DFT results

| compound | symmetry | system | functional | remark | surface formation energy [J/m²] | experimental value |
|---|---|---|---|---|---|---|
| Cd8CuAg15Si8S32(11-1) surface | P1, no. 1 | - | r²SCAN | - | 0.2 | - |
| 3C-SiC(111) surface | F-43m, no. 216 | - | r²SCAN | may be polar | 4.2 | SiC (hexagonal, P63mc): mean surface energy 3 J/m² |
| ordered CdTe0.25S0.75(001) surface | I-42m, no. 121 | - | r²SCAN | - | 0.5 | - |
| ZnSiAsP(110) surface | I212121, no. 24 | - | r²SCAN | - | 0.9 | - |
| Ga3Au3Li(11-20) surface | R-3, no. 148 | - | r²SCAN | - | 0.7 | - |
| Pr2Zr3O8Cl2 | Pbcn | (110) surface | r²SCAN | - | 0.5 | - |
| Cs6K7 | P63/mmc | (11-22) surface | r2SCAN+rVV10 | - | 0.1 | - |
| Ga16Pd7Sc6(210) surface | Fm-3m, no. 225 | - | r²SCAN | - | 1.2 | - |
| Ag3Er2CsTe5(130) surface | Cmcm, no. 63 | - | r2SCAN+rVV10 | - | 0.4 | - |
| ordered Mg2Hf0.125Ti0.875O4(10-1) surface | C2, no. 5 | - | r²SCAN | - | 2.0 | - |
| CoMnGe(10-12) surface | P63mc, no. 186 | - | r²SCAN | - | 1.3 | - |
| Ti5Si3C | P63/mcm | (21-30) surface | GGA-PBEsol | - | 2.5 | - |
| Ni3CoGe8(211) surface | Pm-3m, no. 221 | spin-restricted | RPBE | - | 0.8 | - |
| Y11Pd4Cd9 | Cmmm | (130) surface | r²SCAN | - | 1.2 | - |
| Na2Se2O7 | P-1 | (100) surface | r²SCAN | - | 0.2 | - |
| Sr2SiS4 | Pnma | (210) surface | r²SCAN | - | 0.6 | - |
| Cs2TaNiTe4 | C2/c | (001) surface | r2SCAN+rVV10 | - | 0.2 | - |
| AgP15(2-21) surface | P-1, no. 2 | - | r2SCAN+rVV10 | - | 0.2 | - |
| Ti3Zr4Pb8SiO24(105) surface | I4mm, no. 107 | - | r²SCAN | - | 0.9 | - |
| Co3W(11-23) surface | P-6m2, no. 187 | - | r²SCAN | perhaps lowered by a distortion | 2.2 | - |
| Ga3CuZr2(31-1) surface | Cm, no. 8 | - | r2SCAN+rVV10 | - | 2.0 | - |
| La3CuSiS7 | P63 | (10-10) surface | r²SCAN | - | 0.7 | - |
| YZr4N4 | C2/m | (101) surface | r²SCAN | - | 1.5 | - |
| AlCoFe6(32-51) surface | R-3m, no. 166 | - | r²SCAN | - | 2.6 | - |